According to r2SCAN meta-GGA, Zr3Ag4Zn2 (space group I4/mmm, #139) has a bulk modulus of 103 GPa.
At the r2SCAN+rVV10 level, GaSiTe3 (space group P-31m, #162) shows a bulk modulus of 30 GPa.
At the r2SCAN meta-GGA level, Ag3Ge5P6 (space group I-43m, #217) shows a bulk modulus of 73 GPa.
According to r2SCAN meta-GGA, BaPdSi (space group P213, #198) has a bulk modulus of 68 GPa.